Calculated properties

With transition-state theory on ωB97M-V//PBE0-D3(BJ), we obtain for the gas-phase reaction TiHCl3 → TiCl2 + HCl (remark: not checked against measurements; spin-contaminated; the products need a change of spin) a log10 of the high-pressure rate constant in s⁻¹ (200 °C) of -7.9, a log10 of the high-pressure rate constant in s⁻¹ (300 °C) of -4.0 and a log10 of the high-pressure rate constant in s⁻¹ (400 °C) of -1.3. Calculations on gaseous Rh(thd)(CO)⁺ (doublet, cation of: carbonyl(2,2,6,6-tetramethyl-3,5-heptanedionato)rhodium) with ωB97X-D3(BJ) yield a Rh-O distance (center to ligand) of 1.932 Å, a Rh-C distance (center to ligand) of 1.991 Å, a smallest C-Rh-O angle of 88 degrees, a largest C-Rh-O angle of 177 degrees and a O-Rh-O angle of 95 degrees. Calculations on the CH2CHCH2 adsorbate on the Co/Si-terminated CoSi2(110) facet with optB88-vdW//rev-vdW-DF2 (remark: the same calculation in rev-vdW-DF2 missed its lab check) yield a formation energy (against CH4(g) and H2(g)) of 2.17 eV. With ωB97M-V without VV10//ωB97X-D3(BJ), we obtain for gaseous SeO2Br (name: bromodioxoselenium) (remark: not checked against measurements) a mean static electronic polarizability of 9.36 Å³.